Simulation summary

(111)-oriented TiN with O on every N site of the next growth layer and H attached to one of every three such O atoms, F atom (bonded to Ti of the surface; one of 2 alike) of reacted SF6 (split into F4S (with no bond to the surface) and 2 × F (on Ti)), coverage = 1.08/nm2 by r2SCAN ΔSCF on r2SCAN+rVV10 geometries (remark: its lab check passed, but had no case like this; an idealized termination; other products may be lower) → core-level F 1s binding energy (from the Fermi level, calibrated to one measured line) 684.75 eV
clean Si(100)-p(2×2) with buckled dimers, F atom (bonded to C; one of 6 alike) of intact adsorbed hexafluorobutadiene, coverage = 0.85/nm2 by HSE06 ΔSCF on r2SCAN+rVV10 geometries (remark: its lab check passed, but had no case like this) → core-level F 1s binding energy (from the vacuum level of the adsorbate-free surface, calibrated to one measured line) 691.06 eV
H_fcc/Ru(0001) at θ_H = 1, F atom (bonded to Ru of the surface) of adsorbed atomic F, coverage = 0.99/nm2 by PBEsol ΔSCF on r2SCAN+rVV10 geometries (remark: its lab check passed, but had no case like this; at best metastable, as a reacted form is lower) → core-level F 1s binding energy (from the Fermi level, calibrated to one measured line) 681.63 eV
pristine am-InGaZnO4 surface, F atom (bonded to W, and to Ga of the surface) of intact adsorbed WF6, coverage = 0.86/nm2 by r2SCAN ΔSCF on r2SCAN+rVV10 geometries (remark: its lab check passed, but had no case like this; one small patch, and a learned potential made the glass; partly dissociated, with a bond stretched by over 18%; a bond of the surface opens) → core-level F 1s binding energy (from the vacuum level of the adsorbate-free surface, calibrated to one measured line) 691.59 eV
amorphous HfO2 with 6.7 OH groups/nm², F atom (bonded to Hf of the surface) of reacted XeF2 (split into Xe (with no bond to the surface) and 2 × F (on Hf)), coverage = 0.84/nm2 by HSE06 ΔSCF on r2SCAN+rVV10 geometries (remark: its lab check passed, but had no case like this; one small patch, and a learned potential made the glass; other products may be lower) → core-level F 1s binding energy (from the vacuum level of the adsorbate-free surface, calibrated to one measured line) 687.67 eV
bare AlN(10-10), F atom (bonded to Al of the surface; one of 2 alike) of reacted WF6 (split into F4W (on Al and N) and 2 × F (on Al)), coverage 1.08 per nm² by r2SCAN ΔSCF on r2SCAN+rVV10 geometries (remark: its lab check passed, but had no case like this; other products may be lower) → core-level F 1s binding energy (from the vacuum level of the adsorbate-free surface, calibrated to one measured line) 688.72 eV
bare (0001) surface of α-Al2O3, F atom (in F4W; bonded to W, and to Al of the surface) of reacted WF6 (split into F4W (on Al and O) and 2 × F (on Al)), coverage = 0.73/nm2 by PBEsol ΔSCF on r2SCAN+rVV10 geometries (remark: its lab check passed, but had no case like this; other products may be lower) → core-level F 1s binding energy (from the vacuum level of the adsorbate-free surface, calibrated to one measured line) 691.35 eV
O-covered Ir(111) (0.25 ML, fcc sites, 2×2), F atom (bonded to C; one of 2 alike) of intact adsorbed CF2, coverage = 0.98/nm2 by r2SCAN ΔSCF on r2SCAN+rVV10 geometries (remark: its lab check passed, but had no case like this; at best metastable, as a reacted form is lower) → core-level F 1s binding energy (from the Fermi level, calibrated to one measured line) 686.80 eV